Simulation summary

Calculations on the (1 0 3) LaPtAl$_3$ surface (No. 107) with DFT (r2SCAN) yield a surface energy σ of 1.4 J/m2. With DFT (r2SCAN), we obtain for the (0 0 1) OsPtP$_4$ surface (No. 4) (remark: may be polar) a surface energy σ of 1.4 J/m2.